hexagonal Sc6ZnBi2 [P-62m], (10-10) facet, 6.7 Å thick layer; LDA; work function Φ 3.67 eV
tetragonal Ba4Sr2AlGaO2 [I4/mmm]; PBEsol; density of states within about 0.4 eV of the Fermi energy 0.675 states/eV per atom; shear modulus (VRH average) 22.04 GPa; Young's modulus (Voigt–Reuss–Hill average) 55.47 GPa; highest zone-center phonon frequency of the computed cell 337.4 cm⁻¹; ν_H 0.258; polycrystalline longitudinal sound velocity 3.747 km s⁻¹
cubic ordered PuAs0.25P0.75 [Pm-3m]; PBEsol; mass density 10.68 g/cm3; average nearest-neighbour interatomic distance 2.812 Å; a-axis lattice constant 5.625 Å; mean interatomic distance between arsenic and its 6 nearest neighbouring atoms 2.812 Å; mean interatomic distance between phosphorus and its 6 nearest neighbouring atoms 2.812 Å
UO2 [Fm-3m], N substituting for O, 1 in 16; PBEsol+U (remark: doubtful: the cells may be in different spin or electronic states, so their differences needn't come from the stated change); density of states within about 0.4 eV of the Fermi energy 0.361 states/eV per atom
monoclinic BaNiSi2 [P2_1/m]; PBEsol+DMFT; largest long-lived d-shell local moment in the paramagnetic state 0.057 Bohr magnetons; largest equal-time local magnetic moment of any d shell 0.982 Bohr magnetons; quasiparticle mass renormalisation 1.092
tetragonal Pd4Ni [I4/m]; PBEsol; mean atomic volume 13.8 Å³/atom
orthorhombic InAlBP3 [Pmn2_1], (110) facet, 10.5 Å thick layer; vdW-DF3-opt2; ionization energy 5.07 eV
C15b MgYNi4; r2SCAN; a-axis lattice constant 6.941 Å [observed: a = 7.023 Å (C15b, 298 K, phase in as-cast multiphase alloy, some Cu on Ni sites, XRD Rietveld refinement)]
triclinic LiCdBO3 [P-1], (110) facet, 4.4 Å thick layer; SevenNet-0 (machine-learned potential); γ_surf 0.65 J m-2
trigonal Mo2Ru3Co2 [P3m1], Ni_Co center (site 4 of 4), 25% Ni doping; r2SCAN+rVV10; density of states within about 0.4 eV of the Fermi energy 0.937 states/eV per atom; spin polarization P close to the Fermi level -19.30 %; net spin magnetization integrated over the cell 6.043 Bohr magnetons; largest atomic spin magnetic moment 2.035 Bohr magnetons
monoclinic WPO5 [C2/c]; r2SCAN; a-axis lattice constant 7.125 Å; unit-cell parameter b 7.843 Å; c-axis lattice parameter 7.274 Å
trigonal PbZnTe2 [P3m1], 2D sheet, layer number N = 1; HISS+SOC (remark: doubtful); EA 4.36 eV